1. C29H32N4O4 in I-4: r2SCAN+rVV10 m* of holes parallel to the (001) plane 36 m_e, hole mass parallel to the c-axis 9.8 m_e
2. TeO2 in C2: DFT-r2SCAN hole mass parallel to the c-axis 0.80 m_e, hole effective mass perpendicular to the bc plane 2.1 m_e, effective mass of holes in the b direction 9.0 m_e
3. CdAl2Te3Se in P1: r2SCAN+rVV10 hole effective mass at 21° from the normal to the ac plane 0.48 m_e, effective mass of holes at an angle of 16° to [10−1] 0.93 m_e, effective mass of holes at an angle of 8° to [1−11] 3.9 m_e
4. C7H8BrNO2 in P2_1/c: r2SCAN+rVV10 effective mass of holes in the b direction 1.9 m_e, hole effective mass perpendicular to the bc plane 33 m_e
5. ThCr2Si2-type RbCo2Se2: DFT-r2SCAN m* of holes parallel to the (001) plane 1.3 m_e, hole mass parallel to the c-axis 0.55 m_e
6. Na3PaSn2Te6 in C2/m: r2SCAN+rVV10 mh* (∥ a) 0.36 m_e, effective mass of holes in the b direction 0.51 m_e, effective hole mass along the ab-plane normal 2.8 m_e
7. NaBi2PaS6 in R3: r2SCAN+rVV10 m* of holes parallel to the (001) plane 0.71 m_e, hole mass parallel to the c-axis 1.1 m_e
8. CsTaSiS5 in P-1: r2SCAN+rVV10 mh at 13° to [001] 0.67 m_e, hole effective mass at 13° from the a axis 3.1 m_e, hole effective mass at 2° from the normal to the ac plane 7.2 m_e
9. La2O2Se in I4/mmm: DFT-r2SCAN m* of holes parallel to the (001) plane 0.60 m_e, hole mass parallel to the c-axis 2.5 m_e
10. Rb2AsCl5 in I4mm: r2SCAN+rVV10 m* of holes parallel to the (001) plane 1.6 m_e
11. BaBi2S4 in Cmcm: r2SCAN+rVV10 hole mass parallel to the c-axis 0.62 m_e, mh* (∥ a) 0.77 m_e, effective mass of holes in the b direction 1.9 m_e
12. ordered Hg0.5Cd0.5Te in P-4m2: r2SCAN+rVV10 m* of holes parallel to the (001) plane 0.53 m_e, hole mass parallel to the c-axis 0.54 m_e